Simulation summary

elemental silicon, H in an interstitial position paired with substitutional S (H_i–S_Si), charge 0, spin 1/2, about C3v symmetry, nucleus: Si with 1 S at 2.33 Å and 3 Si at 2.34 to 2.35 Å, with the most spin, mean of 3 alike by r2SCAN on HSE06 geometries (remark: the cell is far too small for this state) -> spin density integrated over the atom's Voronoi cell 0.086 electrons
amorphous In-Zn oxide (In:Zn = 5:1), In atom (bonded to 6 O at 2.14 to 2.26 Å), defect-free, quenched sample 7 by r²SCAN (remark: such values missed their lab check, which had only other elements; a learned potential made the glass) -> C_Q(¹¹⁵In) 99 MHz, electric field gradient asymmetry parameter 0.52
β-gallium sesquioxide, vacant O site paired with Ti at the Ga position (VO–TiGa), on the Ga site with 6 O neighbours at a mean 2.00 Å and the O site with 3 Ga neighbours at a mean 1.87 Å, net spin 1 μB at charge +2 and 0 μB at charge +1, in a metastable form at charge +2 by HSE06 (remark: one charge is never the lowest (negative U); the pair isn't bound at some charges) -> offset ΔQ of the potential energy curve minima for charge states +2 and +1 3.56 amu^½ Å, largest atom displacement on changing charge state, +2/+1 0.26 Å
non-crystalline Ga-Zn oxide of metal composition Ga:Zn = 1:2, O atom (bonded to 4 Zn; 3.36 Å from the defect) at interstitial H (charge -1; as a hydroxyl; nearest metals Zn at 2.2 Å, Zn at 2.4 Å, Zn at 2.4 Å, Zn at 2.4 Å and Zn at 2.7 Å) by HSE06 on r2SCAN geometries (remark: such values missed their lab check; a learned potential made the glass; metals trap two of the electrons, and in HSE06 such forms are almost never as stable as charge +1; includes a lasting rearrangement of the glass) -> ¹⁷O C_Q -1.93 MHz
zinc-blende SiGe (No. 216), Sb at the Si position paired with B at the Si position (SbSi–BSi), an ordered alloy, charge 0, Cs symmetry, local vibrational mode: the highest of 3 by r²SCAN -> mode frequency (harmonic) 562 cm⁻¹, ω_harm (64-site cell, 1 k-point) 562 cm⁻¹, mode wavenumber in the harmonic approximation (defect B as B-10 rather than B-11) 587 cm⁻¹
reaction Ni(Me-amd)2* → Ni(CH3NC(CH3)NCH2)(Me-amd)* + H* on Ni/Si-terminated NiSi(010) (axes b < a < c), Me-amd: N,N'-dimethylacetamidinate by rev-vdW-DF2 (remark: this method missed its lab check; the surface itself rearranges; the barrier may be too low, as DFT didn't follow the whole path) -> ETS − EIS, with the adsorbed reactant as initial state 1.05 eV, TS energy vs. gas-phase reactant -3.92 eV
substitutional Si on a Ti site at the C54 TiSi2(001)/N-terminated wurtzite AlN(000-1) coincidence interface, most stable site, one antisite atom per 0.79 nm², matched at 4:9 surface cells, rotated by 0.1°, AlN strained by 2.5% and 1.9%, with a the shortest axis and c the longest by r²SCAN (remark: an idealized interface, with no sites tried inside the AlN) -> r_min(Si-N), measured from the antisite atom 1.86 Å, distance from the Si antisite atom to the nearest other Si atom 2.46 Å, net Bader charge of the antisite Si 0.42 e, volume of the Voronoi polyhedron around the Si antisite atom 14.0 Å³
orthorhombic molybdenum mononitride (No. 62), vacancy-mediated Sc diffusion, on Mo's site, paired with a vacancy of Mo, axes b < c < a, rich limits set by the pure elements or spontaneous vacancies, ignoring other compounds by r²SCAN (remark: this method missed its lab check; the perfect host can distort, which makes this less sure; a structure wasn't relaxed in its final electronic state; diffusion in real samples may be far faster) -> Q with thermal equilibrium vacancies (Mo-rich limit) 3.56 eV, Q with thermal equilibrium vacancies (N-rich limit) 2.53 eV
bare AlN(10-10) surface, Xe atom (bonded to Al of the surface) of reacted XeF2 (split into Xe (on Al) and 2 × F (on Al)), coverage 1.08 per nm² by r2SCAN ΔSCF on r2SCAN+rVV10 geometries (remark: not checked against measurements; other products may be lower) -> xenon 3d5/2 core-electron binding energy shift (ΔCEBE) from Xe bonded to 2 F in gaseous XeF2 -3.99 eV, Xe 3d5/2 initial-state shift vs. Xe bound to 2 F in XeF2(g) -2.60 eV, screening contribution to the Xe 3d5/2 binding energy shift with respect to Xe bound to 2 F atoms in gaseous XeF2 -1.39 eV
the transition state of the gas-phase ligand exchange MoO2F2 + SiCl4 → MoO2ClF + SiCl3F, singlet path by ωB97X-D3(BJ) -> abs(ν_imag) 60 cm⁻¹, net charge of the first reactant fragment from Hirshfeld population analysis 0.01 e
hafnium zirconate (No. 7), Ta at the Hf position (TaHf), polar orthorhombic phase, Hf and Zr in alternate (001) planes, charge 0, spin 1/2, about C1 symmetry, nucleus: Zr with 7 O at 2.04 to 2.26 Å, 3.92 Å from the atom with the most spin by HSE06 (remark: hardly checked against measurements for such a metal; the isotropic part is numerically unsure by about 3 MHz; the isotropic part lacks core polarization) -> A(⁹¹Zr) principal value (smallest in magnitude) -3.13 MHz, zirconium-91 principal hyperfine coupling (intermediate in magnitude) -3.25 MHz, A(⁹¹Zr) principal value (largest in magnitude) -5.41 MHz
bare TiO2 rutile (110) surface, S atom (in SH; bonded to H, and to Ti of the surface; accepting an H bond from O) of the adsorbed product of the step H2S → SH* + H* (H2S dissociates at a bond to H), coverage 0.87 per nm² by r2SCAN ΔSCF on r2SCAN+rVV10 geometries (remark: not checked against measurements; the product may have lower forms) -> sulfur 2p3/2 core-electron binding energy shift (ΔCEBE) from S bonded to 2 H in gaseous H2S -2.77 eV, S 2p3/2 initial-state shift vs. S bound to 2 H in H2S(g) 0.12 eV, screening contribution to the S 2p3/2 binding energy shift with respect to S bound to 2 H atoms in gaseous H2S -2.89 eV